First-principles data

With DFT (r2SCAN), we obtain for an O atom (bonded to 4 In; 3.00 Å from the defect) at interstitial H (charge +1; as a hydroxyl; nearest metals In at 2.6 Å, Zn at 2.6 Å, In at 2.6 Å, In at 2.7 Å and In at 3.2 Å) in a-In-Zn-O (cation ratio In:Zn = 1:1) (remark: such values missed their lab check; a learned potential made the glass) a C_Q(¹⁷O) of 1.49 MHz and a quadrupolar asymmetry of 0.73.
Calculations on Os_{Si} in zincblende SiGe (an ordered alloy, charge 0, atom: Ge with 1 Os at 2.38 Å and 3 Si at 2.41 to 2.42 Å, 2.4 Å from the defect) with DFT (r2SCAN) (remark: metastable, as the same atoms form a lower defect) yield a Ge Bader charge q (ground state) of -0.10 e and a Ge Bader charge variation ΔQ with respect to the perfect lattice of 0.25 e.
With hybrid DFT (HSE06), we obtain for the V_O + 2H defect close to the GeO2/Ge(001) interface (0.4 Å deep in a-GeO2, measured from interface 1) (remark: one site in one model; not checked against measurements) a passivation energy relative to H2 molecules (negative if exothermic) with the Fermi level at Ge midgap of -0.70 eV.
With DFT (LDA), we obtain for a (101) superlattice of rutile TiO2 and GeO2 (1 and 3 cation planes in turn, stress-free, space group P21/c, the ideal rutile cell's axes, single domain at 0 K and fixed strain) (remark: the same calculation in r2SCAN+rVV10 missed its lab check; undoped rutile TiO2 comes out much too soft) an ε_r (E ⊥ layers, between ±1 MV/cm) of 18.7, a field-induced out-of-plane polarization at 1 MV/cm of 1.57 μC cm⁻² and an out-of-plane ESD at 1 MV/cm of 0.78 J/cm³.
Calculations on an O atom (bonded to 3 In and 1 Zn; 2.82 Å from the defect) at interstitial H (charge -1; as H on metal; nearest metals In at 1.8 Å, Zn at 2.4 Å, Zn at 2.5 Å, In at 2.8 Å and Zn at 3.0 Å) in amorphous indium gallium zinc oxide with an atomic ratio of In:Ga:Zn = 2:1:3 with DFT (r2SCAN) (remark: such values missed their lab check; a learned potential made the glass; usually not the lowest form at this charge) yield a C_Q(¹⁷O) of 2.11 MHz and a quadrupolar asymmetry of 0.30.
With RPBE, we obtain for Ar at the Σ17 (530)[001] symmetric tilt grain boundary in bcc Mo (one solute atom per 0.87 nm²) (remark: only its sign in r2SCAN was checked against measurements) a Rice-Wang embrittlement energy per solute atom, signed negative for embrittlers and positive for cohesion enhancers, solute not redistributed after cleavage of -5.11 eV.
With r2SCAN+rVV10//rev-vdW-DF2, we obtain for IrCl3 adsorbed on Si-terminated IrSi(011) (axes b < a < c) precovered with 7.6 CH3 per nm² (supercell area of 1.57 nm²) (remark: the same calculation in rev-vdW-DF2 missed its lab check on clean surfaces; the layer rearranges into a higher form than its reference, and a lower one may exist; it may split as it lands; a bond is so stretched that an adsorbate may be little more than its pieces; an adsorbed state may be short-lived) a ΔE_ads relative to the clean surface (positive = weaker adsorption) of 2.39 eV.
Calculations on a Zn atom (bonded to 4 O; 3.68 Å from the defect) at an O vacancy (charge +2; the missing O was bonded to 2 In and 2 Zn; nearest metals In at 2.4 Å, In at 2.5 Å, Zn at 2.5 Å, Zn at 2.9 Å and Zn at 2.9 Å) in a-In-Zn-O (cation ratio In:Zn = 1:3) with HSE06 on r2SCAN geometries (remark: such values missed their lab check; a learned potential made the glass; the sign means little, as η is near 1) yield a ⁶⁷Zn NQCC (C_Q) of 10.8 MHz.
With DFT (PBEsol), we obtain for the band of the antisymmetric Si-N stretch of NH bonded to two Si (mixed with the Si-N stretch of NH2 bonded to Si; 3 modes per cell) on amorphous Si2N2O with 1.7 NH2/nm², 3.4 OH/nm² and 3.4 NH/nm² (1.2 nm² surface cell) (remark: such values missed their lab check in r2SCAN+rVV10; one small patch, and a learned potential made the glass) a harmonic band position averaged over modes with intensities as weights of 887 cm-1.
With DFT (r2SCAN), we obtain for a Ga atom (bonded to 4 O; 1.98 Å from the defect) at an O vacancy (charge +2; the missing O was bonded to 3 Ga; nearest metals Ga at 2.0 Å, Ga at 2.2 Å, Ga at 2.3 Å, Ga at 3.2 Å and In at 3.5 Å) in a-In-Ga-O (cation ratio In:Ga = 1:1) (remark: not checked against measurements; a learned potential made the glass; without the cell's charged background, about 0.2 eV higher per unit of positive charge; with the core hole its sign may differ) a ΔE_B(Ga 1s, initial state) with respect to the pristine-film Ga average of 0.30 eV and an initial-state chemical shift of the Ga 1s XPS binding energy from the same atom's defect-free value of 0.39 eV.
Calculations on gaseous BMe(OiPr) (name: isopropoxo(methyl)boron) with binary-encounter-Bethe (BEB) theory on G0W0 levels//ωB97X-D3(BJ) (remark: not checked against measurements) yield a total cross section for ionization by electron impact at 8 eV of 0.0811 Å², a total cross section for ionization by electron impact at 10 eV of 0.366 Å², a total cross section for ionization by electron impact at 12 eV of 0.644 Å², a total cross section for ionization by electron impact at 15 eV of 1.86 Å², a total cross section for ionization by electron impact at 20 eV of 5.27 Å² and a total cross section for ionization by electron impact at 30 eV of 10.3 Å².
Calculations on the reaction BCl3 → BCl2* + Cl* (dissociative adsorption) on bare wurtzite ZnO(10-10) (cell area 1.34 nm²) with HSE06-D3(BJ)//r2SCAN+rVV10 (remark: r2SCAN+rVV10 missed its lab check on barriers) yield a barrier height ΔE‡ referenced to the adsorbed reactant state of 0.07 eV, an energy of the activated complex with the isolated reactants taken as zero of -2.67 eV and a reverse barrier height of 0.37 eV.
Calculations on an O atom (in CH2O; bonded to C, and to 2 Pt of the surface) of the adsorbed product of the step OMe* → H2C=O* + H* (earlier: OMe is adsorbed alone) on uncovered (111) face of platinum (surface coverage 0.94 nm⁻²) with r2SCAN ΔSCF on r2SCAN+rVV10 geometries (remark: not checked against measurements; the program warned about the relaxation's electronic state; the product may have lower forms) yield a core-level O 1s binding-energy shift (relative to O bonded to H and C in gaseous MeOH, after adding the adsorbate-free surface's work function) of -3.07 eV, an initial-state part of the O 1s shift (relative to O bonded to H and C in gaseous MeOH, after adding the adsorbate-free surface's work function) of 2.49 eV and a final-state (screening) part of the O 1s shift (relative to O bonded to H and C in gaseous MeOH, after adding the adsorbate-free surface's work function) of -5.56 eV.
With LAK on r2SCAN geometries, we obtain for a Zn atom (bonded to 3 O at 1.86 to 1.93 Å) in amorphous Ga-Zn oxide (Ga:Zn = 1:2) (defect-free, quenched sample 5) (remark: such values missed their lab check; a learned potential made the glass) a ⁶⁷Zn NQCC (C_Q) of 57.6 MHz.
Calculations on an O atom (neighbours Zn at 2.04 Å (which has 4 O), Zn at 2.05 Å (3 O), In at 2.06 Å (6 O), In at 2.13 Å (6 O); 3.56 Å from the defect) at an O vacancy holding one H (charge -1; as H on metal; the missing O was bonded to 1 In, 1 Ga and 1 Zn; nearest metals In at 1.9 Å, Ga at 2.0 Å, Zn at 2.4 Å, In at 2.5 Å and Ga at 3.0 Å) in amorphous In-Ga-Zn oxide (In:Ga:Zn = 3:2:1) with HSE06 on r2SCAN geometries (remark: such values missed their lab check; a learned potential made the glass; it may ionize in a larger cell; metals trap two of the electrons, and in HSE06 such forms are almost never as stable as charge +1; includes a lasting rearrangement of the glass) yield a C_Q(¹⁷O) of 3.47 MHz and a quadrupolar asymmetry of 0.75.
Calculations on the (Sc_{Ti}–Na_{Sr}) defect complex in antiferrodistortive strontium titanium trioxide (q = -1, S = 1/2, approximately C1 symmetry) with r2SCAN on HSE06 geometries (remark: this charge is never the stable one; some of the distortion may be the host's own) yield a combined contribution of all sodium atoms to the net spin magnetisation of 0.00 electrons, a combined contribution of all oxygen atoms to the net spin magnetisation of 1.09 electrons, a combined contribution of all scandium atoms to the net spin magnetisation of 0.00 electrons, a combined contribution of all strontium atoms to the net spin magnetisation of -0.01 electrons and a combined contribution of all titanium atoms to the net spin magnetisation of -0.07 electrons.
Calculations on C on O's site next to Ga on Zr's site in monoclinic ZrO2 in P21/c (charge +2, spin 1/2, on the O site with 3 Zr at a mean 2.09 Å, about C1 symmetry, nucleus: Zr with 7 O at 2.05 to 2.28 Å, 3.11 Å from the atom with the most spin) with PBEsol on HSE06 geometries (remark: the isotropic part is numerically unsure by about 3 MHz; the isotropic part lacks core polarization) yield an isotropic ⁹¹Zr HFCC of -11.9 MHz.
Calculations on Pt substituting for Si near the interface of HfO2/SiO2 on Si0.75Ge0.25(001) pseudomorphically strained to Si (distance into Si0.75Ge0.25 from interface 1: 3.1 Å (upper (001) face of Si0.75Ge0.25, SiO2 overlayer)) with hybrid DFT (HSE06) (remark: one site in one model; shallow levels aren't counted) yield a lowest-energy charge state with the Fermi level at the Si0.75Ge0.25 valence band edge of 0.00 e and a q (E_F at Si0.75Ge0.25 CBM) of -2 e.
With RPBE at r2SCAN's lattice, we obtain for the (Si_{Ga}–Be_{Ga}) defect complex in monoclinic gallium sesquioxide (charge 0, at a 4-fold site of Ga, C1 symmetry, local vibrational mode: the highest of 4, mainly a stretch of O-Si) (remark: its lab check passed, but had no case like this) an ω_harm of 892 cm-1.
With PBE0-D3(BJ)//ωB97X-D3(BJ), we obtain for the gas-phase dissociative electron attachment e⁻ + Cu(dmae)2 → Cu(dmae) + dmae⁻ (dmae: 2-dimethylaminoethoxo) (remark: not checked against measurements) a thermochemical onset at 0 K of 2.02 eV.
With DFT (r2SCAN), we obtain for an O vacancy holding one H (charge 0; as H on metal; the missing O was bonded to 2 In and 1 Zn; nearest metals In at 2.1 Å, Zn at 2.5 Å, In at 2.5 Å, Zn at 2.6 Å and Zn at 3.7 Å) in amorphous InGaZnO4 of low density (4.75 g/cm³) (remark: not checked against measurements; a learned potential made the glass; this form is never the stable one in HSE06) a root-mean-square width of the entire electron spin resonance spectrum arising from indium, gallium and hydrogen hyperfine interactions of 766.7 mT, a square root of the second central moment of the full EPR spectrum due to In, Ga and H hyperfine interactions without the nucleus contributing most of 13.5 mT and a spin-density participation ratio normalised to a cell of about 170 atoms of 0.020.
With DFT (r2SCAN), we obtain for an O atom (bonded to 2 Ga and 2 Zn; to 1 Ga and 2 Zn without the defect; 1.67 Å from the defect) at an O vacancy holding one H (charge +1; as H on metal; the missing O was bonded to 2 Ga and 1 Zn; nearest metals Ga at 1.6 Å, Ga at 2.0 Å, Zn at 2.5 Å, Zn at 3.1 Å and Zn at 3.3 Å) in a-Ga-Zn-O (cation ratio Ga:Zn = 1:1) (remark: such values missed their lab check; a learned potential made the glass) a C_Q(¹⁷O) of 1.88 MHz and a quadrupolar asymmetry of 0.11.
With DFT (PBEsol), we obtain for the band of the Si-O stretch of OH bonded to Si (mixed with the bend of OH bonded to Si; motion of the slab's own bonds; the lower in wavenumber of 2 such; one mode per cell) at the reacting site before the step O-MoOCl3* + H → O-MoOCl2* + HCl (earlier: MoOCl4 binds at O-H and loses Cl as HCl) on SiO2(101) (α-cristobalite, 4.9 single silanols/nm²) (1.6 nm² surface cell) (remark: such values missed their lab check in r2SCAN+rVV10; less sure, as it couples to atoms that were held) a harmonic vibrational wavenumber ν̃ of 843 cm-1.
With hybrid DFT (HSE06), we obtain for the (H_{i}–Mg_{B}) defect complex in c-boron nitride (charge -1, spin 1/2, about C3v symmetry, nucleus: H with 3 B at 1.61 Å, 1 Mg at 1.67 Å and 3 N at 1.83 Å, part of the defect and with the most spin) (remark: this charge is never the stable one) a ¹H A-tensor principal component of least magnitude of 1332 MHz, an intermediate-magnitude principal value of the ¹H hyperfine tensor of 1332 MHz and a ¹H principal hyperfine coupling constant (largest in magnitude) of 1337 MHz.